Computed values

MACE-MPA-0 (machine-learned potential) gives BiRu3Hf3As2 (space group P3) a bulk elastic modulus of 173 GPa. GGA-PBEsol gives In3AlN4 (space group R3m) (on the lattice of In3GaN4) a bulk elastic modulus of 136 GPa. r²SCAN gives gallium phosphide a bulk elastic modulus of 90 GPa. As measured, GaP (F-43m) has a bulk modulus of 89 GPa (cubic). PET-MAD-S 1.6 (machine-learned potential) predicts that AgPt3 (space group Pm-3m) (on the lattice of Pt3Zn) has a bulk elastic modulus of 252 GPa. GGA-PBEsol gives antifluorite magnesium germanide (space group Fm-3m) a bulk elastic modulus of 53 GPa. Measurements on Mg2Ge (Fm-3m) find a bulk modulus of 54.6 GPa (Voigt average from measured stiffnesses). PET-OMat-S (machine-learned potential) predicts that Ni2FeMn (space group Pmmm) has a bulk elastic modulus of 127 GPa. PET-MAD-S 1.6+D3(BJ) (machine-learned potential) predicts that Zn4SSeTe2 (space group Amm2) has a bulk elastic modulus of 58 GPa. GGA-PBEsol predicts that germanium monosulfide (space group R3m) has a bulk elastic modulus of 54 GPa. Measurements on GeS (alpha-SnS type, Pnma) find a bulk modulus of 40.7 GPa.